DFT results

r²SCAN+rVV10 gives LuPoBr (Pmmn) a calculated least direct gap with spin-orbit coupling of 0.90 eV.
r²SCAN+rVV10 gives Rb3CaHg2Cl9 (P-3m1) a calculated least direct gap with spin-orbit coupling of 1.74 eV.